compound & case & functional & remark & ¹¹⁵In NMR quadrupolar coupling parameter C_Q [MHz] \\
\hline
non-crystalline In-Zn oxide of metal composition In:Zn = 1:3 & In atom (bonded to 5 O and 1 H; to 6 O without the defect; 1.96 Å from the defect) at an O vacancy holding two H (charge 0; as two H on metals; the missing O was bonded to 1 In and 3 Zn; nearest metals Zn at 2.1 Å, Zn at 2.1 Å, Zn at 2.3 Å, In at 2.3 Å and Zn at 3.2 Å) & HSE06 on r2SCAN geometries & such values missed their lab check, which had only other elements; a learned potential made the glass & 145 \\